Simulation summary

With r²SCAN+rVV10, we obtain for a neutral Zn vacancy in Ni9Zn2Sb in P4/mmm (48-atom cell, from the pure elements) (remark: doubtful: it includes the strain energy of another functional's geometry) an energy of formation of 2.62 eV.

Calculations on a neutral Al vacancy in Hf2Ga2Al in P4/mbm (40-atom cell, from the pure elements) with GGA-PBEsol yield an energy of formation of 2.01 eV.

With PET-OMat-S (machine-learned potential), we obtain for neutral interstitial Ca in CaHfAg2Sb4 in P4mm, tetragonal (32-atom cell, from the pure elements) an energy of formation of 0.80 eV.

With GGA-PBEsol, we obtain for a neutral Cu-on-Al antisite in TaCuAl2 in P4/mmm, tetragonal (32-atom cell, from the pure elements) an energy of formation of 0.48 eV.

With r²SCAN, we obtain for a neutral vacancy on the Te sublattice in Y3GeTe2 in Immm, orthorhombic (30-atom cell, from the pure elements) an energy of formation of 4.12 eV.

Calculations on a neutral vacancy on the Ga sublattice (site 2 of 5) in Ga5AlN5As in P3m1, trigonal (48-atom cell, from the pure elements) with GGA-PBEsol (remark: doubtful) yield an energy of formation of 3.31 eV.

Calculations on a neutral vacancy on the In sublattice (site 2 of 3) in In3Ga5P7As in Cm, monoclinic (32-atom cell, from the pure elements) with r²SCAN yield an energy of formation of 4.26 eV.

With HSE, we obtain for a neutral Ti-on-Ga antisite in Ti3Ga in Pm-3n (32-atom cell, Ti-rich) (remark: doubtful: it includes the strain energy of another functional's geometry) an energy of formation of 0.59 eV.